{"formula": "RbNaSe₃ (rubidium sodium selenide)", "sg": "Cmc2₁", "xc": "r²SCAN+rVV10", "atomic volume [Å³ per atom]": 29.2}
{"formula": "ClF₆Pu₂", "sg": "Immm", "xc": "r²SCAN", "magnitude of ms(Pu) with SOC [μ_B]": 3.86, "total spin magnetization with SOC [μB per formula unit]": 8.67}
{"formula": "Ca₃MoN₄ (calcium molybdenum nitride)", "sg": "Pmn2₁", "xc": "r²SCAN", "DOS effective mass md* of the conduction band [mₑ]": 2.3, "effective density of states in the conduction band at room temperature [cm^-3]": 9e+19, "E_CB2 − E_CB1 [eV]": 0.09, "effective mass (holes) [mₑ]": 3.9, "density of states effective mass of holes [mₑ]": 4.4, "hole effective density of states (Nv) at room temperature [cm^-3]": 2.3e+20}
{"formula": "AgInZrBr6", "sg": "P-31c", "xc": "r²SCAN+rVV10", "atomic volume [Å³ per atom]": 32.7}
{"formula": "AgCu₂GeS₄", "sg": "I4̄2m", "xc": "r²SCAN", "average Bader volume per Ag atom [Å³]": 20.4, "average Bader volume per Cu atom [Å³]": 13.5, "average Bader volume per Ge atom [Å³]": 13.3, "average Bader volume per S atom [Å³]": 23.4}
{"formula": "NbMnRhGa", "sg": "F-43m", "xc": "r²SCAN", "average spin moment per Mn atom including induced moments [μ_B]": 3.25}
{"formula": "AgNb2F12", "sg": "P-1", "xc": "r²SCAN+rVV10", "shear modulus G [GPa]": 9.3, "elastic modulus [GPa]": 24.3, "Poisson's ratio": 0.30, "density ρ [g/cc]": 4.14, "bulk modulus [GPa]": 20.2, "A^U": 3.2}
{"formula": "Sr-Hg compound SrHg", "sg": "Pm3̄m", "xc": "r²SCAN", "formation energy from the elements [eV atom⁻¹]": -0.58}
{"formula": "Mg-Al compound Mg₇Al", "sg": "Fm3̄m", "xc": "r²SCAN", "atomic volume [Å³ per atom]": 21.7}
{"formula": "Ac₄Cu₃MnO₁₂ (actinium copper manganese oxide)", "sg": "Im3̄m", "xc": "r²SCAN+U", "magnitude of ms(Cu) with SOC [μ_B]": 0.69, "magnitude of ms(Mn) with SOC [μ_B]": 2.80}
{"formula": "Mg₁₄CoMnO₁₆ (magnesium cobalt manganese oxide)", "sg": "Pmmm", "xc": "r²SCAN+U shifted to the HSE06 gap", "static index of refraction (electronic only)": 1.73, "electronic part of the relative permittivity (εel)": 3.00, "refractive index at 589 nm": 1.75, "long-wavelength Δn": 0.023, "refractive-index anisotropy at 589 nm": 0.028, "Abbe no.": 54}
{"formula": "Rb₂NpRu₃O₁₂ (rubidium neptunium ruthenium oxide)", "sg": "P2", "xc": "r²SCAN", "theoretical bandgap energy [eV]": 0.00}